Crystal & Symmetry & Case & Theory & Remark & Result & lab value \\
\hline
CaHg$_{2}$B$_{6}$O$_{12}$ & C2 & - & HSE06, of the electrons alone, at long wavelengths & - & Δn 0.227; real part of the refractive index 1.663 & - \\
SrGa$_{2}$Al$_{2}$ & I4/mmm & - & r2SCAN+rVV10 & - & net magnetic moment μ 0.00 μB per atom & - \\
NaCu$_{2}$S$_{2}$ & P4$_{2}$/m & - & r2SCAN+rVV10 & - & transparency bandwidth above the lowest plasmon energy 0.00 eV; spectral width of the hyperbolic region 0.54 eV; CIE 1976 a,b chroma 9; CIELAB L* 52; CIE a* 9; color coordinate b* 0.00 & - \\
ScCrC$_{2}$ & P6$_{3}$/mmc & - & PBE & - & density 4.86 g cm⁻³; ΔE vs. competing phases -3 meV/atom; cohesive energy (E$_{coh}$) 6.35 eV per atom; electronic density of states at the Fermi level N(E$_{F}$) 0.46 per eV per atom & - \\
CoPtCu$_{2}$Au$_{7}$O$_{2}$ & P3m1 & - & r2SCAN+rVV10 & the magnetic order is undecided & net magnetic moment μ 0.00 μB per atom & - \\
In$_{10}$Pb$_{3}$Te$_{3}$ & P4/mmm & - & r2SCAN+rVV10 & - & atomic volume 28.9 Å^3/atom & - \\
Cs2LuCuBr6 & Fm-3m & - & r2SCAN & without LO-TO splitting & highest Γ-point phonon frequency 184 cm-1 & - \\
ZrO(OH)$_{2}$·6H$_{2}$O & P2/m & - & r2SCAN, of the electrons alone, at long wavelengths & - & Δn 0.177; real part of the refractive index 1.577 & - \\
CuAlSn$_{2}$P$_{4}$ & I-4 & gap: HSE06, wavelength: 589, thickness: 100 & r2SCAN with independent particles and HSE06's gap, where absorption reaches 1 per μm & - & absorption onset (α = 1 μm⁻¹) 1.55 eV & - \\
HgNbO$_{3}$ & C2/m & - & r2SCAN & - & conduction-band effective mass 0.56 mₑ & - \\
thortveitite-type Sc$_{2}$Si$_{2}$O$_{7}$ & - & - & r2SCAN, of the electrons alone, at long wavelengths & - & real part of the refractive index 1.826; Δn 0.077 & refractive index 1.803 (at 589 nm, greatest principal value) \\
NaH2S(SeH) & P21 & - & rev-vdW-DF2 & - & formation energy from the elements -0.33 eV per atom & - \\
Y2TcH6 & Fm-3m & - & r2SCAN with the coupling to phonons & - & r2SCAN Sommerfeld coefficient 37.92 mJ/(mol K²) & - \\
SnP$_{3}$ & R-3m & - & isotropic Eliashberg theory in PBEsol & - & isotropic Eliashberg T$_{c}$ 0.4 K & - \\
RbHTe & Pmc2$_{1}$ & - & r2SCAN+rVV10 & - & atomic volume 29.3 Å^3/atom & - \\
CaSbTe$_{2}$ & P4/mmm & - & r2SCAN+rVV10, from the optical spectrum & - & free-carrier plasma frequency ω$_{p}$ 7.03 eV & - \\